near-interfacial V_O in a stack of nitrided SiO2 on the polar basal planes of 4H-SiC, 0.9 Å into the amorphous SiO2 from interface 1, the Si face, (0001), of 4H-SiC against nitrided SiO2, at a site bonded to 2 Si, Fermi level at the VBM of 4H-SiC, against O2 molecules by r2SCAN (remark: one site in one model; not checked against measurements) → defect formation energy in charge state +2 5.71 eV, defect formation energy in charge state +1 5.72 eV, defect formation energy in charge state 0 5.45 eV
CFO/Co(0001) by rev-vdW-DF2 (remark: this method missed its lab check) → reaction energy of formation from gaseous H2O, CH4, HF and H2 1.78 eV